First-principles data

formula, symmetry, system, method, result
Ba4InSnSb2O12, No. 166, -, PBEsol, rigidity modulus 82 GPa; tensile modulus 205 GPa
Li5Ge3Sb, No. 38, -, r²SCAN, magnetic moment per atom 0.00 μ_B/atom
Ni2AlSi3, No. 160, -, r²SCAN, atomic volume 13.2 A^3/atom
Lu2MgO4, Fd-3m, -, r²SCAN, rigidity modulus 73 GPa; tensile modulus 186 GPa
InGa4N5, No. 119, -, r²SCAN, atomic volume 12.2 A^3/atom
ilmenite-type ZnSiO3, No. 148, -, G0W0 with spin-orbit coupling, calculated bandgap 6.88 eV
Mg2Be8Se7S3, No. 115, -, "a learned potential, quasi-harmonic to first order, on a structure that the potential relaxed and DFT didn't", thermal expansion coefficient along the c axis at 300 K from a machine-learned potential 6.1 ×10⁻⁶ K⁻¹
wurtzite-derived ZnTiN2(010), -, -, r²SCAN, E_surf 1.79 J m⁻²
PmMgIr, No. 11, -, r²SCAN, density 9.38 g/cm³; decomposition energy ΔEd (compound minus competing phases) -49 meV atom⁻¹; N(EF) 0.33 per eV per atom
ZnTa2O6, No. 146, -, HSEsol, formation energy from the elements -2.67 eV per atom
YSbTe4, No. 99, -, optB86b-vdW, density 6.36 g/cm³; decomposition energy ΔEd (compound minus competing phases) 44 meV atom⁻¹; N(EF) 0.25 per eV per atom
In3AsP2, No. 44, temperature: 300, "Boltzmann equation in PET-MAD, on a structure that the potential relaxed and DFT didn't", "Tr(κL)/3 at 300 K (BTE, ML interatomic potential) 36.20 W/(m K); highest principal lattice thermal conductivity at 300 K from the Peierls–Boltzmann equation with a machine-learned force field 38.18 W/(m K); lattice thermal conductivity along the least conductive direction at 300 K (BTE, machine-learned potential) 35.00 W/(m K); ratio of maximum to minimum directional lattice thermal conductivity at 300 K from the Boltzmann transport equation with a machine learning interatomic potential 1.09; isotropic average of κl at 300 K in the absence of isotopic disorder (MLFF-based Boltzmann transport calculation) 36.29 W/(m K); avg. phonon linewidth/frequency (300 K, BTE, ML potential) 0.77 %"